Computed values

Within WC, CaBeSbH (space group P3m1) is found to have a hole mass (harmonic mean over directions) of 0.527 m_e.
Within DFT-LDA, C9H10As2 (space group P21, #4) is found to have a hole mass (harmonic mean over directions) of 4.719 m_e.
IO6ScSi (space group P312, #149) was studied in MS-B86bl, where its hole mass (harmonic mean over directions) equals 0.760 m_e and its median energy of the optical transitions equals 4.656 eV.
CaO7V2Zn (space group C2, #5) was studied in r²SCAN+D3(BJ)-ATM, where its hole mass (harmonic mean over directions) equals 2.387 m_e.
3R-CCl2Lu2 (at 3 GPa) was studied in rev-vdW-DF2 (remark: doubtful), where its hole mass (harmonic mean over directions) equals 0.857 m_e.
O9Pb3SrTa2 (space group P-3m1, #164) was studied in TPSS (remark: doubtful), where its hole mass (harmonic mean over directions) equals 2.514 m_e.
LaMg2O6Sb (space group R3, #146) was studied in WC, where its hole mass (harmonic mean over directions) equals 2.393 m_e.
Within optB86b-vdW, F6GeTe (space group R-3, #148) is found to have a hole mass (harmonic mean over directions) of 0.171 m_e.
Within r2SCAN meta-GGA, SrHOCl (space group P63mc) (+2.25% biaxial strain in the (11-20) plane) (remark: doubtful) is found to have a hole mass (harmonic mean over directions) of 2.004 m_e.
Experiment gives unstrained Si (diamond, Fd-3m) a hole mass of 0.5 m_e (298 K). Within DFT-LDA, 2H-elemental silicon (+1.5% shear strain between [11-20] and [0001]) (remark: doubtful: the gap is so narrow that the bands may be inverted) is found to have a hole mass (harmonic mean over directions) of 0.266 m_e.
epsilon-tellurium(IV) iodide (+1.5% uniaxial strain along [001]) was studied in DFT-LDA (remark: doubtful), where its hole mass (harmonic mean over directions) equals 1.459 m_e.
Within BLYP+D3(BJ), Mg3PbS6Zn2 (space group P1, #1) is found to have a hole mass (harmonic mean over directions) of 0.895 m_e.
F2PtSSe5 (space group P1, #1) was studied in rev-vdW-DF2, where its hole mass (harmonic mean over directions) equals 0.695 m_e.
Within rev-vdW-DF2, tin(II) oxide (SnO) (space group I4/m, #87) is found to have a hole mass (harmonic mean over directions) of 1.009 m_e.
Within DFT-LDA, C18H10Cl2O2S2 (space group P-1, #2) (at 3 GPa) (remark: doubtful) is found to have a hole mass (harmonic mean over directions) of 3.088 m_e.
Within r2SCAN meta-GGA, strontium orthovanadate (Sr3V2O8) (space group R-3m, #166) (remark: doubtful) is found to have a hole mass (harmonic mean over directions) of 2.177 m_e.
GeN8PbSi4 (space group I-4, #82) (+4.5% shear strain between [100] and [001]) was studied in GGA-PBEsol (remark: doubtful), where its hole mass (harmonic mean over directions) equals 1.371 m_e.
stibnite diantimony trisulfide was studied in TM, where its hole mass (harmonic mean over directions) equals 0.797 m_e.
Within r2SCAN meta-GGA, CuAgC4N6 (space group Amm2) (remark: doubtful) is found to have a hole mass (harmonic mean over directions) of 6.681 m_e.
Hg2InLiS2Se2 (space group P-4, #81) (+2% biaxial strain in the (001) plane, other dimensions held) was studied in mBEEF, where its hole mass (harmonic mean over directions) equals 0.383 m_e.
Within r²SCAN+D3(BJ), CuSiO3 (space group Pmma) (-2.4% biaxial strain in the (001) plane, other dimensions held) (remark: not the ground state; doubtful) is found to have a hole mass (harmonic mean over directions) of 2.003 m_e.
Within revTPSS, AuCs5O2Te (space group P4/mmm, #123) (+1.5% uniaxial strain along [001], other dimensions held) (remark: doubtful) is found to have a hole mass (harmonic mean over directions) of 1.923 m_e.
Within GGA-PBEsol, ordered LiTaSe0.5Te1.5 (space group P3m1, #156) is found to have a hole mass (harmonic mean over directions) of 0.818 m_e.
Within rev-vdW-DF2, SiI3At (space group Pmn21) (at 2 GPa) is found to have a hole mass (harmonic mean over directions) of 0.742 m_e.